First-principles data

formula  symmetry  system  method  remark  result
Mn4RuCo3  Pmmm  Ir substituting for Ru, 1 in 4  DFT (r2SCAN)  -  DOS near EF (about ±0.4 eV) 0.785 states/eV per atom; spin polarization ratio near the Fermi energy 61.42 %; net spin magnetization integrated over the cell 62.2 μB; largest on-site spin moment 3.153 μB
Ta2Co  I4/mcm, no. 140  Au_Co, 1 in 8  DFT (PBEsol)  -  DOS near EF (about ±0.4 eV) 0.895 states/eV per atom
MnRhP  P-62m, no. 189  -  hybrid DFT (HSE06)  -  DOS near EF (about ±0.4 eV) 0.373 states/eV per atom; spin polarization ratio near the Fermi energy -14.69 %; largest on-site spin moment 4.008 μB
D024 TiPt3  P63/mmc, no. 194  -  optB86b-vdW  -  DOS near EF (about ±0.4 eV) 0.601 states/eV per atom
Au3Zn  P-6m2  Cd substituting for Zn, 1 in 9  DFT (r2SCAN)  doubtful  DOS near EF (about ±0.4 eV) 0.360 states/eV per atom
Yb3Pd4  R-3, no. 148  Ta_Yb, 1 in 12  r2SCAN+rVV10  -  DOS near EF (about ±0.4 eV) 6.137 states/eV per atom
Sr4Sn2Bi5  P-1, no. 2  V_Bi^{0} (site 3 of 3), 33-atom cell  r2SCAN+SOC  -  DOS near EF (about ±0.4 eV) 0.409 states/eV per atom
TiPdNi4  F-43m, no. 216  C_i^{0}, 24-atom cell  hybrid DFT (HSE06)  -  DOS near EF (about ±0.4 eV) 0.523 states/eV per atom